Computed values

Ni + Rb system (two neutral atoms in free space), lowest-lying state found, rV(r)/(Z_1Z_2) in atomic units by scalar-relativistic r²SCAN (remark: not checked against measurements) => Coulomb screening factor for atoms 0.25 Å apart 0.177, Coulomb screening factor for atoms 0.3 Å apart 0.139, Coulomb screening factor for atoms 0.35 Å apart 0.108, Coulomb screening factor for atoms 0.4 Å apart 0.0851, Coulomb screening factor for atoms 0.45 Å apart 0.0688, Coulomb screening factor for atoms 0.5 Å apart 0.0558
Be + Pd system (two neutral atoms in free space), lowest-lying state found, rV(r)/(Z_1Z_2) in atomic units by scalar-relativistic r²SCAN (remark: not checked against measurements) => Coulomb screening factor for atoms 0.125 Å apart 0.400, Coulomb screening factor for atoms 0.15 Å apart 0.348, Coulomb screening factor for atoms 0.2 Å apart 0.273, Coulomb screening factor for atoms 0.25 Å apart 0.220, Coulomb screening factor for atoms 0.3 Å apart 0.176, Coulomb screening factor for atoms 0.35 Å apart 0.140